Within r2SCAN+rVV10, a gain peak (mostly the O-H stretch of OH bonded to Si; the lower in wavenumber of 2 such) in the infrared difference spectrum (after less before, reacting groups only, field normal to the surface, 20 cm-1 line width) of the step O-H* + SiH2I2 → O-SiH2I* + HI on hydroxylated α-cristobalite SiO2(101) (single silanols, 4.9 OH/nm²) (1.6 nm² cell) (remark: such values missed their lab check in r2SCAN+rVV10; the product may have lower forms) is found to have a harmonic wavenumber of 3693 cm-1.
Within r2SCAN+rVV10, a gain peak (mostly the twist of NH2 bonded to two Si; the lower in wavenumber of 2 such) in the infrared difference spectrum (after less before, reacting groups only, field normal to the surface, 20 cm-1 line width) of the step N-MoF5* + N2H4 → N-MoF4(NHNH2)* + HF (earlier: MoF6 binds at N-H and loses F as HF; one surface proton had also moved) on β-Si3N4(0001) with 6.0 NH2 and 6.0 NH per nm² (1.5 nm² cell) (remark: such values missed their lab check in r2SCAN+rVV10; the product may have lower forms) is found to have a harmonic wavenumber of 1087 cm-1.
The band of the Si-H stretch of SiH bonded to three Si (one mode per cell) at the reacting site before the step H* + Cl* → HCl(g) (at neighbouring atoms of two dimers in one row (Si-H and Ge-Cl)) on (2×1)-reconstructed Si(001) with all other surface sites left bare (2.4 nm² cell) was studied in r2SCAN+rVV10, where its harmonic wavenumber equals 2177 cm-1, its anharmonic wavenumber (Morse estimate) equals 2097 cm-1 and its harmonic wavenumber with D in place of H equals 1566 cm-1.
Within r2SCAN+rVV10, the band of the Si-O stretch of OH bonded to Si (mixed with the motion of the slab's own bonds; 2 modes per cell) at the reacting site before the step O-H* + SiMe3(NMe2) → O-SiMe3* + HNMe2 on 4H-SiC(0001), with one OH on each top Si atom (1.0 nm² cell) (remark: an idealized termination) is found to have a harmonic wavenumber (intensity-weighted mean) of 869 cm-1 and a harmonic wavenumber with D in place of H of 868 cm-1.
Within rev-vdW-DF2, the band of the O-H stretch of hydrogen-bonded OH bonded to two Al (one mode per cell) at the reacting site after the step O-HfCl3* + H2O → O-HfCl2(OH)* + HCl (earlier: HfCl4 binds at O-H and loses Cl as HCl) on hydroxyl-covered (0001) face of alpha-Al2O3 with 15.3 bridged OH groups/nm² (1.4 nm² cell) (remark: such values missed their lab check in r2SCAN+rVV10; the product may have lower forms) is found to have a harmonic wavenumber of 3536 cm-1.
Within RPBE at r2SCAN's lattice, the complex formed by Y at the Ti position and N at the O position in anatase (titanium dioxide) (charge +1, C1 symmetry, local vibrational mode: the only one, mainly a stretch of O-N) (remark: its lab check passed, but had no case like this) is found to have a harmonic wavenumber of 1121 cm-1.
Within ωB97X-D3(BJ), gaseous SeO2F⁺ (singlet, rearranged, cation of: fluorodioxoselenium) is found to have a harmonic wavenumber (mode 1 of 6 in ascending order) of 286 cm-1, a harmonic wavenumber (mode 2 of 6 in ascending order) of 311 cm-1, a harmonic wavenumber (mode 3 of 6 in ascending order) of 630 cm-1, a harmonic wavenumber (mode 4 of 6 in ascending order) of 740 cm-1, a harmonic wavenumber (mode 5 of 6 in ascending order) of 822 cm-1 and a harmonic wavenumber (mode 6 of 6 in ascending order) of 1021 cm-1.
Within r2SCAN+rVV10, the band of the umbrella of CH3 bonded to C (mixed with the wag of CH2 bonded to C and N; 3 modes per cell) at the reacting site after the step O-H* + Hf(NEtMe)4 → O-Hf(NEtMe)3* + HNEtMe on fully passivated Ge(100)-2×1 with one OH on each dimer atom along one side of the row and one H on each along the other (1.3 nm² cell) (remark: the product may have lower forms) is found to have a harmonic wavenumber (intensity-weighted mean) of 1386 cm-1.